Calculated properties

Crystal; Space group; Case; Functional; Remark; Result; measured
Fe2PtNi5; Pmmm; (001) plane strained biaxially by -3%; PBEsol; -; "near-Fermi-level density of states (DOS, window half-width ≈ 0.2 eV) 0.800 states/eV per atom; degree of spin polarisation around E_F -56.64 %; largest on-site spin moment 2.896 μB"; -
C15 CaAl2; Fd-3m; at 1 GPa; PBE; -; near-Fermi-level density of states (DOS, window half-width ≈ 0.2 eV) 0.448 states/eV per atom; -
Pr2O3; P-3m1; under uniaxial strain of +1% in the [0001] direction; WC; -; "near-Fermi-level density of states (DOS, window half-width ≈ 0.2 eV) 1.910 states/eV per atom; degree of spin polarisation around E_F 100 %; largest on-site spin moment 1.907 μB"; -
Mn6RuPtN2; P4/mmm; -; PBEsol; doubtful; "near-Fermi-level density of states (DOS, window half-width ≈ 0.2 eV) 0.906 states/eV per atom; degree of spin polarisation around E_F 28.26 %; largest on-site spin moment 3.089 μB"; -
InBAs2; P-4m2; (001) plane strained biaxially by +4.5%; r2SCAN; -; "near-Fermi-level density of states (DOS, window half-width ≈ 0.2 eV) 0.019 states/eV per atom; E_strained − E_unstrained 32.44 meV atom⁻¹; average in-plane stress (tensile positive) 5.315 GPa"; -
PdNi2; C2/c; -; PBEsol; -; "near-Fermi-level density of states (DOS, window half-width ≈ 0.2 eV) 1.606 states/eV per atom; degree of spin polarisation around E_F -80.66 %; largest on-site spin moment 0.781 μB"; -
MoNbCN; Pmm2; -; PBEsol; -; near-Fermi-level density of states (DOS, window half-width ≈ 0.2 eV) 0.150 states/eV per atom; -
HfZrNi6; P-6m2; under uniaxial strain of +3% in the [11-20] direction; revPBE; -; near-Fermi-level density of states (DOS, window half-width ≈ 0.2 eV) 0.262 states/eV per atom; -
RuRh; R-3m; -; LDA; -; "near-Fermi-level density of states (DOS, window half-width ≈ 0.2 eV) 0.994 states/eV per atom; mean carrier speed at the Fermi energy 6.274 10⁵ m/s"; -
Ni4GeSi; P-6m2; at 5 GPa; PBEsol; -; near-Fermi-level density of states (DOS, window half-width ≈ 0.2 eV) 0.562 states/eV per atom; -
KLaSi4; Pmmm; -; PBEsol; -; near-Fermi-level density of states (DOS, window half-width ≈ 0.2 eV) 0.329 states/eV per atom; -
CrMoN2; P-3m1; (0001) plane strained biaxially by +1.2%; PBE; doubtful; "near-Fermi-level density of states (DOS, window half-width ≈ 0.2 eV) 0.709 states/eV per atom; mean carrier speed at the Fermi energy 4.158 10⁵ m/s; E_strained − E_unstrained 5.187 meV atom⁻¹; average in-plane stress (tensile positive) 7.446 GPa"; -
AuCu3-type YIn3; Pm-3m; -; PBE; -; "near-Fermi-level density of states (DOS, window half-width ≈ 0.2 eV) 0.444 states/eV per atom; mean carrier speed at the Fermi energy 7.178 10⁵ m/s"; -
rutile-type RuO2; -; (001) plane strained biaxially by +2.4%; r2SCAN; -; "near-Fermi-level density of states (DOS, window half-width ≈ 0.2 eV) 0.571 states/eV per atom; average in-plane stress (tensile positive) 9.387 GPa"; -
half-Heusler TmNiSb; -; -; r2SCAN; -; "near-Fermi-level density of states (DOS, window half-width ≈ 0.2 eV) 2.917 states/eV per atom; mean carrier speed at the Fermi energy 0.478 10⁵ m/s; degree of spin polarisation around E_F -93.40 %; largest on-site spin moment 1.653 μB"; -
CoNi2Ge6; P-3m1; -; LDA; -; near-Fermi-level density of states (DOS, window half-width ≈ 0.2 eV) 0.384 states/eV per atom; -
Ti2Mo2VN5; I4mm; -; LAK; -; near-Fermi-level density of states (DOS, window half-width ≈ 0.2 eV) 0.467 states/eV per atom; -
PdPtNi2Si4; Pm; under uniaxial strain of +4.5% in the [010] direction; SCAN; -; near-Fermi-level density of states (DOS, window half-width ≈ 0.2 eV) 0.238 states/eV per atom; -
RuCoAl2; I4/mmm; [100] axis strained by +2%, remaining dimensions unchanged; PBEsol; doubtful; near-Fermi-level density of states (DOS, window half-width ≈ 0.2 eV) 0.524 states/eV per atom; -
SbO2F; P4/mmm; -; r2SCAN; -; near-Fermi-level density of states (DOS, window half-width ≈ 0.2 eV) 0.094 states/eV per atom; -
Pd; Fm-3m; at 7.5 GPa; LDA (VWN); -; "near-Fermi-level density of states (DOS, window half-width ≈ 0.2 eV) 2.041 states/eV per atom; mean carrier speed at the Fermi energy 3.144 10⁵ m/s; orientationally averaged unscreened plasma frequency 7.772 eV; ρ_0λ averaged over transport directions 3.902 10⁻¹⁶ Ω m²"; Pd (Fm-3m) at ambient pressure: plasma energy = 5.67 eV (from infrared Drude fit, optical)
Ti4CN3; Pmmm; (001) plane strained biaxially by +4.5%; PW91; -; near-Fermi-level density of states (DOS, window half-width ≈ 0.2 eV) 0.394 states/eV per atom; -
Ti3VAl2C2; P3m1; -; r2SCAN; -; near-Fermi-level density of states (DOS, window half-width ≈ 0.2 eV) 0.400 states/eV per atom; -
α-Sn; Fd-3m; under uniaxial strain of +3% in the [111] direction; PBEsol; -; "near-Fermi-level density of states (DOS, window half-width ≈ 0.2 eV) 0.082 states/eV per atom; E_strained − E_unstrained 5.409 meV atom⁻¹; uniaxial stress σ (positive in tension) 1.884 GPa"; -
NbP; P-6m2; (0001) plane strained biaxially by +1.5%; WC; -; "near-Fermi-level density of states (DOS, window half-width ≈ 0.2 eV) 0.298 states/eV per atom; mean carrier speed at the Fermi energy 3.216 10⁵ m/s"; -
Li2NbSe2; P-4m2; (001) plane strained biaxially by +2.4%; BLYP; -; "near-Fermi-level density of states (DOS, window half-width ≈ 0.2 eV) 0.954 states/eV per atom; E_strained − E_unstrained 4.384 meV atom⁻¹; average in-plane stress (tensile positive) 1.240 GPa"; -
HfTiB2; P2_1/m; (001) plane strained biaxially by -1%; PBE; -; "near-Fermi-level density of states (DOS, window half-width ≈ 0.2 eV) 0.501 states/eV per atom; E_strained − E_unstrained 3.735 meV atom⁻¹; average in-plane stress (tensile positive) -4.626 GPa"; -
TaWCo6; P-6m2; (0001) plane strained biaxially by +1.5%; PBE; -; "near-Fermi-level density of states (DOS, window half-width ≈ 0.2 eV) 1.032 states/eV per atom; E_strained − E_unstrained 8.207 meV atom⁻¹; average in-plane stress (tensile positive) 7.388 GPa"; -
In5Sn; R32; +1% biaxial strain in the (0001) plane; PBE+SOC; doubtful: the k-mesh, or the interpolation on it, may be too coarse; near-Fermi-level density of states (DOS, window half-width ≈ 0.2 eV) 0.520 states/eV per atom; -
Mn3RhN; Pm-3m; at 3 GPa; PBE+rVV10L; -; near-Fermi-level density of states (DOS, window half-width ≈ 0.2 eV) 1.347 states/eV per atom; -
NbWO4; Cmmm; +1.6% biaxial strain in the (001) plane, other dimensions held; AM05; doubtful: the average over energy may be far from the value at the Fermi level itself, and can even change the other way; near-Fermi-level density of states (DOS, window half-width ≈ 0.2 eV) 0.494 states/eV per atom; -
CoFe; Cm; +2.4% uniaxial strain along [100], other dimensions held; PBEsol; -; "near-Fermi-level density of states (DOS, window half-width ≈ 0.2 eV) 0.800 states/eV per atom; degree of spin polarisation around E_F -62.61 %; largest on-site spin moment 2.620 μB; E_strained − E_unstrained 5.958 meV atom⁻¹; uniaxial stress σ (positive in tension) 7.427 GPa"; unstrained CoFe (ordered CsCl type, Pm-3m): ordered moment = 3.05 μB (for Fe, approximate)